DFT results

LAK on r2SCAN geometries predicts that a Ga atom (neighbours O at 1.85, 1.87 and 1.87 Å; H at 1.58 Å; nearest metal Ga at 2.88 Å; 1.58 Å from the defect) at interstitial H (charge -1; as H on metal; nearest metals Ga at 1.6 Å, In at 2.3 Å, In at 2.9 Å, In at 3.5 Å and In at 3.6 Å) in amorphous indium-gallium oxide (2:1 In:Ga) (remark: such values missed their lab check; a learned potential made the glass; usually not the lowest form at this charge; includes a lasting rearrangement of the glass) has a gallium-71 quadrupolar coupling C_Q of -22.5 MHz and a ηQ of 0.53.
HSE06 on r2SCAN geometries gives a Ga atom (bonded to 5 O; 3.59 Å from the defect) at an O vacancy (charge +2; the missing O was bonded to 1 In and 2 Ga; nearest metals Ga at 2.3 Å, Ga at 2.4 Å, In at 2.6 Å, Zn at 2.8 Å and Ga at 3.1 Å) in a-InGaZnO (In:Ga:Zn = 2:3:1) (remark: such values missed their lab check; a learned potential made the glass; includes a lasting rearrangement of the glass) a gallium-71 quadrupolar coupling C_Q of -20.2 MHz.
LAK on r2SCAN geometries predicts that a Ga atom (bonded to 4 O; 3.84 Å from the defect) at an O vacancy (charge 0; the missing O was bonded to 1 Ga and 3 Zn; nearest metals Zn at 1.5 Å, Ga at 1.7 Å, Zn at 2.2 Å, Zn at 2.2 Å and Zn at 3.3 Å) in amorphous Ga-Zn oxide (Ga:Zn = 1:2) (remark: such values missed their lab check; a learned potential made the glass) has a gallium-71 quadrupolar coupling C_Q of 13.4 MHz.
LAK on r2SCAN geometries predicts that a Ga atom (bonded to 4 O at 1.84 to 1.89 Å) in amorphous gallium-zinc oxide (1:1 Ga:Zn) (sample 6, generated by quenching, no defect introduced) (remark: such values missed their lab check; a learned potential made the glass; the sign means little, as η is near 1) has a gallium-71 quadrupolar coupling C_Q of 12.2 MHz.
r2SCAN predicts that a Ga atom (with a share of the trapped electrons; neighbours O at 1.89, 1.89 and 1.93 Å; H at 2.02 Å; nearest metal In at 2.70 Å; 1.59 Å from the defect) at an O vacancy holding one H (charge -1; as H on metal; the missing O was bonded to 1 In and 2 Ga; nearest metals Ga at 1.6 Å, Ga at 2.0 Å, In at 2.2 Å, Ga at 3.3 Å and Ga at 3.3 Å) in amorphous indium-gallium oxide (1:5 In:Ga) (remark: such values missed their lab check; a learned potential made the glass; metals trap two of the electrons, and in HSE06 such forms are almost never as stable as charge +1) has a gallium-71 quadrupolar coupling C_Q of 24.5 MHz and a ηQ of 0.14.
r2SCAN predicts that a Ga atom (bonded to 4 O; 3.39 Å from the defect) at an O vacancy with one H 2.6 Å away (charge -1; as H on metal; the missing O was bonded to 3 Ga; the metals nearest to the vacant site are Ga at 1.4 Å, Ga at 1.6 Å, Ga at 2.2 Å, Ga at 3.4 Å and Zn at 3.4 Å) in amorphous gallium-zinc oxide (2:1 Ga:Zn) (remark: such values missed their lab check; a learned potential made the glass; metals trap two of the electrons) has a gallium-71 quadrupolar coupling C_Q of 19.2 MHz and a ηQ of 0.62.
LAK on r2SCAN geometries predicts that a Ga atom (bonded to 4 O at 1.85 to 1.88 Å) in Ga2O3 in the amorphous state (sample 6, generated by quenching, no defect introduced) (remark: such values missed their lab check; a learned potential made the glass) has a gallium-71 quadrupolar coupling C_Q of 8.2 MHz.
r2SCAN predicts that a Ga atom (bonded to 6 O; 3.65 Å from the defect) at interstitial H (charge -1; as H on metal; nearest metals Ga at 1.7 Å, In at 2.3 Å, Ga at 2.9 Å, Ga at 3.2 Å and In at 3.3 Å) in amorphous indium-gallium oxide (3:1 In:Ga) (remark: such values missed their lab check; a learned potential made the glass; usually not the lowest form at this charge) has a gallium-71 quadrupolar coupling C_Q of 12.6 MHz and a ηQ of 0.73.
r2SCAN predicts that a Ga atom (neighbours O at 1.83, 1.84 and 1.86 Å; H at 1.63 Å; nearest metal Ga at 2.84 Å; 1.63 Å from the defect) at an O vacancy holding one H (charge +1; as H on metal; the missing O was bonded to 2 In and 2 Ga; nearest metals Ga at 1.9 Å, In at 2.1 Å, In at 2.3 Å, Ga at 2.5 Å and Ga at 3.7 Å) in amorphous In-Ga oxide (In:Ga = 1:2) (remark: such values missed their lab check; a learned potential made the glass; the structure isn't a minimum in HSE06) has a gallium-71 quadrupolar coupling C_Q of 23.2 MHz and a ηQ of 0.50.
r2SCAN gives a Ga atom (bonded to 4 O; 3.54 Å from the defect) at interstitial H (charge +1; as a hydroxyl; nearest metals Ga at 2.3 Å, In at 2.5 Å, Zn at 2.5 Å, In at 2.8 Å and In at 3.4 Å) in InGaZnO4 in the amorphous state (remark: such values missed their lab check; a learned potential made the glass; includes a lasting rearrangement of the glass) a gallium-71 quadrupolar coupling C_Q of -13.5 MHz and a ηQ of 0.65.
LAK on r2SCAN geometries predicts that a Ga atom (bonded to 5 O at 1.84 to 2.06 Å) in amorphous Ga-Zn oxide (Ga:Zn = 5:1) (defect-free, quenched sample 4) (remark: such values missed their lab check; a learned potential made the glass) has a gallium-71 quadrupolar coupling C_Q of -11.4 MHz.
r2SCAN predicts that a Ga atom (bonded to 4 O; 3.40 Å from the defect) at an O vacancy holding one H (charge -1; as H on metal; the missing O was bonded to 1 In, 1 Ga and 2 Zn; nearest metals Zn at 1.9 Å, Zn at 2.0 Å, Ga at 2.2 Å, In at 2.2 Å and Ga at 3.4 Å) in a-InGaZnO (In:Ga:Zn = 1:4:1) (remark: such values missed their lab check; a learned potential made the glass; metals trap two of the electrons, and in HSE06 such forms are almost never as stable as charge +1; includes a lasting rearrangement of the glass; the sign means little, as η is near 1) has a gallium-71 quadrupolar coupling C_Q of -7.9 MHz and a ηQ of 0.91.